First-principles data

α-cristobalite SiO2(101) slab bearing 4.9 single silanols (≡Si-OH) per square nanometer of surface, gain peak (mostly the O-H stretch of weakly hydrogen-bonded OH bonded to Si; the higher in wavenumber of 2 such) in the infrared difference spectrum (after less before, reacting groups only, field normal to the surface, 20 cm-1 line width) of the step O-H* + BCl3 → O-BCl2* + HCl, in-plane cell area of 1.6 nm² by r2SCAN+rVV10 (remark: not checked against measurements; the product may have lower forms) → gain in integrated IR intensity per cell, taken as that of one line of matching height 1.5 km/mol
clean Si(001)-(2×1) surface, gain peak (mostly the Sb-H stretch of SbH2 bonded to Si; the lower in wavenumber of 2 such) in the infrared difference spectrum (after less before, reacting groups only, field normal to the surface, 20 cm-1 line width) of the step SbH3(g) → SbH2* + H* (at the two atoms of one dimer (bare Si and bare Si)), in-plane cell area of 2.4 nm² by r2SCAN+rVV10 (remark: not checked against measurements; the product may have lower forms) → gain in integrated IR intensity per cell, taken as that of one line of matching height 2.2 km/mol
β-Si3N4(0001) with 6.0 OH and 6.0 NH per nm², gain peak (mostly the bend of NH bonded to two Si) in the infrared difference spectrum (after less before, reacting groups only, field normal to the surface, 20 cm-1 line width) of the step O-H* + HfCl4 → O-HfCl3* + HCl, 1.5 nm² cell by r2SCAN+rVV10 (remark: not checked against measurements; the product may have lower forms) → gain in integrated IR intensity per cell, taken as that of one line of matching height 13 km/mol
InGaZnO4 (amorphous, surface OH: 6.9 nm⁻²), gain peak (mostly the O-H stretch of weakly hydrogen-bonded OH bonded to Ga and In) in the infrared difference spectrum (after less before, reacting groups only, field normal to the surface, 20 cm-1 line width) of the step O-H* + SiH3(NiPr2) → O-SiH3* + HNiPr2, in-plane cell area of 1.2 nm² by r2SCAN+rVV10 (remark: not checked against measurements; one small patch, and a learned potential made the glass; the product may have lower forms) → gain in integrated IR intensity per cell, taken as that of one line of matching height 44 km/mol